First-principles data

At the r²SCAN+rVV10 level, Sc(NH3)2Cl3 [P-1, #2] shows a conduction-band density-of-states effective mass of 5.8 m₀, a conduction-band effective DOS at room temperature of 3.5e+20 cm⁻³, an energy offset of the second conduction band from the first of 0.00 eV, an effective mass (holes) of 10 m₀, a density-of-states mass m_d* for holes of 13 m₀ and an effective density of states in the valence band at room temperature of 1.2e+21 cm⁻³.